amorphous indium gallium oxide with an atomic In:Ga ratio of 1:2, Ga atom (bonded to 5 O; 3.35 Å from the defect) at an O vacancy (charge +2; the missing O was bonded to 2 In and 1 Ga; nearest metals In at 2.2 Å, In at 2.3 Å, Ga at 2.8 Å, Ga at 3.3 Å and Ga at 3.5 Å); DFT (r2SCAN) (remark: such values missed their lab check; a learned potential made the glass; includes a lasting rearrangement of the glass); C_Q(⁷¹Ga) 23.5 MHz; asymmetry parameter η of the electric field gradient tensor 0.58
amorphous oxide with a metal composition of In:Ga:Zn = 1:4:1, Ga atom (bonded to 4 O at 1.83 to 1.87 Å) (the highest in coupling of 3 such), defect-free, quenched sample 6; HSE06 on r²SCAN geometries (remark: such values missed their lab check; a learned potential made the glass; the sign means little, as η is near 1); C_Q(⁷¹Ga) 9.4 MHz
amorphous oxide with a metal composition of In:Ga:Zn = 1:1:4, Ga atom (bonded to 4 O; 3.47 Å from the defect) at interstitial H (charge +1; as a hydroxyl; nearest metals Zn at 2.4 Å, Ga at 2.4 Å, Zn at 2.6 Å, In at 2.7 Å and Ga at 2.8 Å); DFT (r2SCAN) (remark: such values missed their lab check; a learned potential made the glass; includes a lasting rearrangement of the glass); C_Q(⁷¹Ga) 16.5 MHz; asymmetry parameter η of the electric field gradient tensor 0.40
amorphous gallium zinc oxide with an atomic Ga:Zn ratio of 2:1, Ga atom (bonded to 5 O at 1.84 to 2.10 Å), defect-free, quenched sample 8; DFT (r2SCAN) (remark: such values missed their lab check; a learned potential made the glass); C_Q(⁷¹Ga) -18.4 MHz; asymmetry parameter η of the electric field gradient tensor 0.24